With rev-vdW-DF2, we obtain for SiH3 adsorbed on Si-terminated Mo3Si(110) precovered with 8.9 Si per nm² (1.35 nm² cell) a shortest bond from adsorbate Si to surface Si of 2.34 Å and a Si-H bond length within the adsorbate of 1.49 Å.

With DFT (r2SCAN), we obtain for wurtzite AlN with B on 12.5% of the cation sites and La on 12.5% of the cation sites (stress-free, one quasi-random Al36B6La6N48 cell, uniform polarization reversal through the layered hexagonal structure) (remark: not checked against measurements) a switching barrier of 288.4 meV per formula unit, an energy of the reversed state relative to the start, with the dopants left in place of -26.6 meV per formula unit and a spontaneous polarization (half the charge switched along c) of 128.1 μC/cm².

With r2SCAN+rVV10, we obtain for the etch step (*Ge)GeHCl2 → *GeH + GeCl2(g) (GeCl2 leaving) on (111)-oriented germanium in which every top surface atom carries one H atom (1.25 nm² surface cell) a change in the cell's outward dipole (at the transition state, from the surface before the step) of -0.28 e Å, a Hirshfeld charge of the reacting H atom (at the transition state) of -0.09 e and a change in the cell's outward dipole (after the step, with any gaseous product gone, from the surface before the step) of 0.30 e Å.

Calculations on the reaction PH2C(CH3)3(g) → PHC(CH3)3* + H* (dissociative adsorption) at facing atoms of two dimer rows (bare Si and bare Si) on 2×1-reconstructed clean Si(001) (2.36 nm² surface cell) with RPBE//r2SCAN+rVV10 (remark: not checked against measurements) yield an adsorption energy before reaction (negative if bound) of -0.84 eV.